r2SCAN+rVV10 run on LiIn(IO3)4 (P-1, triclinic) finished: shear modulus = 22.1 GPa, elastic modulus = 56.0 GPa, Poisson's ratio = 0.27, density = 5.14 g/cc, bulk modulus −V(∂P/∂V) = 38.9 GPa, universal anisotropy = 2.0